Calculated properties

HSE06+D3(BJ) run on In5GaSe4S2 in P3m1, no. 156 finished: computed max. energy gap near EF = 1.317 eV, computed HOMO-LUMO energy gap ΔEHL = 1.317 eV
HSE06 run on La4Pt2Pd2As3P in Imm2, no. 44 finished: computed E_gap = 0.00 eV
r2SCAN+SOC run on TiNbW2Al12 in Pmmm, no. 47, neutral missing aluminum atom (site 1 of 6), 32-atom cell finished: mean density of states in a window of roughly ±0.4 eV centred on EF = 0.212 states/eV per atom
r²SCAN run on NaAuGe in Imm2, no. 44, palladium at the gold position, 1 in 8 finished: cell parameter a = 4.413 Å, unit-cell edge length b = 7.260 Å, unit-cell parameter c = 7.478 Å, avg. dopant–NN distance (3 neighbors) = 2.502 Å, relative change in mean atomic volume = -0.875 %
HSE06+D3 run on YFBr2 in P63/mmc finished: computed minimum vertical band gap = 5.115 eV
PBEsol run on infinite-layer SrCuO2, chromium at the copper position, 1 in 8 finished: mean density of states in a window of roughly ±0.4 eV centred on EF = 0.262 states/eV per atom, electron spin polarization in an energy window around EF = 38.32 %, cell spin magnetic moment = 2.93 μ_B, maximum spin magnetic moment on a single atom = 2.112 μ_B
r2SCAN+SOC run on Ta7NbC4 in P3m1, no. 156, nitrogen at the carbon position (site 4 of 4), 1 in 16 (remark: doubtful) finished: substitutional energy = -0.74 eV
MACE-MPA-0 (machine-learned potential) run on Hf2Rh2Au in P4/mbm, no. 127 finished: lowest zone-center optical phonon frequency (negative if imaginary) = 32.58 cm⁻¹
HSE06 run on Mn2TiS4 in C2/m, no. 12, (010) face, 8.2 Å film (remark: doubtful: the result may owe much to the strain of another method's geometry) finished: maximum spin magnetic moment on a single atom = 4.112 μ_B
PBEsol run on NaP, (001) film, about 10 Å thick, with Cs for the outermost Na finished: ⟨dNN⟩ = 2.607 Å, thickness between the outermost atoms = 10.62 Å, nearest-neighbour separation between a substitutional atom and the host film = 3.271 Å
HISS run on V3Cr in P4/mmm, no. 123, titanium at the vanadium position (14-fold site), 1 in 24 finished: mean density of states in a window of roughly ±0.4 eV centred on EF = 0.737 states/eV per atom
SG4 run on Nb3B4 in C2/m, no. 12, zirconium at the niobium position (7-fold site), 1 in 15 (remark: doubtful: it includes the strain energy of another functional's geometry) finished: substitutional energy = 0.05 eV
r²SCAN run on MgHgS2 in Pna2_1, no. 33, (010) face, 12.2 Å film finished: surface formation energy = 0.40 J/m²
HSE06 run on scandium sesquitelluride (Sc2Te3) in Immm, no. 71, (010) face, 8.7 Å film finished: E_vac − E_CBM = 4.09 eV
PBEsol run on NiAu in P4/nmm, no. 129, (110) face, 8.0 Å film (remark: doubtful) finished: electron spin polarization in an energy window around EF = -69.58 %
rVV10 run on VSn2S2Se4 in Cm, no. 8 finished: mean atomic volume = 24.3 Å^3/atom
PBEsol run on Nb4NiInC2 in P-6m2, no. 187, (11-20) face, 7.8 Å film finished: vacuum work function = 3.70 eV
r²SCAN run on beta-cristobalite silicon(IV) oxide in I-42d, no. 122, palladium at the silicon position, 1 in 16 finished: substitutional energy = 11.40 eV
optB88-vdW run on YCo2BGe in I4mm, no. 107, (100) face, 7.4 Å film (remark: doubtful: it includes the strain energy of another functional's geometry) finished: surface formation energy = 2.16 J/m²
TM run on Y7Sc7Te2Se12 in P1, no. 1, close pair finished: mean density of states in a window of roughly ±0.4 eV centred on EF = 0.570 states/eV per atom
HSE06 run on RuIr3 in I4/mmm, no. 139, palladium at the ruthenium position, 1 in 8 (remark: doubtful) finished: substitutional energy = 0.66 eV
r²SCAN run on Ca2ZrSnS6 in P2_1/c, no. 14, (010) face, 7.0 Å film finished: computed E_gap = 1.52 eV
evGW0@r2SCAN run on germanium disulphide (GeS2) in P4_2/nmc, no. 137 finished: computed max. energy gap near EF = 2.843 eV, computed HOMO-LUMO energy gap ΔEHL = 2.843 eV; vs observed: GeS2 (amorphous): optical gap = 3.07 eV (298 K, Tauc gap)
PBEsol+DMFT run on HfCoNiGa in F-43m, no. 216, germanium at the gallium position, 1 in 8 finished: long-time d-shell moment in the paramagnet (maximum over sites) = 0.496 μ_B, highest instantaneous on-site magnetic moment of the d electrons = 1.464 μ_B
PBEsol run on Ru4Pt in P63/mmc, (10-10) surface, 7.0 Å film finished: surface formation energy = 2.96 J/m²
PET-OMat-S (machine-learned potential) run on Pt2AuSn4 in R-3m, no. 166 finished: bulk modulus B = 91 GPa
HSE06 run on MgHgSe2 in P2_1/m, no. 11 finished: computed max. energy gap near EF = 1.261 eV, computed HOMO-LUMO energy gap ΔEHL = 1.261 eV
WC run on Ce2Pd2Pb in P4/mbm, no. 127 finished: mean density of states in a window of roughly ±0.2 eV centred on EF = 2.832 states/eV per atom
PET-MAD-S 1.6 (machine-learned potential) run on Cd2HgSSe2 in Cmc2_1, no. 36, (110) face, 12.8 Å film finished: surface formation energy = 0.27 J/m²
PBEsol run on Ba2WO5 in Pnma, no. 62, gold at the tungsten position, 1 in 4 (remark: doubtful) finished: cell spin magnetic moment = 0.495 μ_B, maximum spin magnetic moment on a single atom = 0.110 μ_B
PBEsol run on PbSn3Te2Se2 in Cmmm, no. 65 (remark: doubtful: the cell and its end members may not have kept one structure) finished: E_mix (ref. PbSn3Te4 and PbSn3Se4, both Cmmm) = 40.12 meV atom⁻¹
PBEsol run on Ag7Al in P-1, no. 2, neutral boron interstitial defect, 24-atom cell finished: mean density of states in a window of roughly ±0.4 eV centred on EF = 0.260 states/eV per atom